{"formula": "trigonal ZnMg2O3(11-20) slab", "sg": "P-3m1", "case": "6.0-Å-thick slab", "xc": "PBE+D3", "remark": "doubtful: it includes the strain energy of another functional's geometry", "surface energy [J m-2]": 2.28}
{"formula": "Zr4Se4Te3S", "case": "free-standing 2D crystal", "xc": "GGA-PBE", "remark": "doubtful", "electron affinity [eV]": 4.94}